Computed values

- gaseous SiCl3(NEtMe), name: trichloro(ethylmethylamino)silane: G0W0@ωB97X-D3(BJ)//ωB97X-D3(BJ) (remark: not checked against measurements) negative of the energy of occupied level 15 relative to vacuum, counted from the highest, degenerate levels grouped 20.5 eV, negative of the energy of occupied level 16 relative to vacuum, counted from the highest, degenerate levels grouped 22.3 eV, negative of the energy of occupied level 17 relative to vacuum, counted from the highest, degenerate levels grouped 24.4 eV, negative of the energy of occupied level 18 relative to vacuum, counted from the highest, degenerate levels grouped 25.3 eV, negative of the energy of occupied level 19 relative to vacuum, counted from the highest, degenerate levels grouped 26.2 eV, negative of the energy of occupied level 20 relative to vacuum, counted from the highest, degenerate levels grouped 28.5 eV